DFT results

| Crystal | Symmetry | System | Theory | VBM depth below vacuum [eV] | lab value |
|---|---|---|---|---|---|
| cassiterite (tin(IV) oxide) | - | (1 0 1) facet, 10.7 Å film | hybrid DFT (HSE06) | 8.31 | SnO2 (P42/mnm): ionisation energy = 7.9 eV |
| RbGaPH | P3m1 | (11-20) facet, 5.9 Å film | DFT-PBEsol | 3.60 | - |
| WMoAl2N4 | P3m1 | (11-20) surface, 4.5 Å film | TASK | 2.91 | - |
| BaAgSF | P4/nmm | (1 0 0) facet, 16.8 Å film | r2SCAN+SOC | 4.08 | - |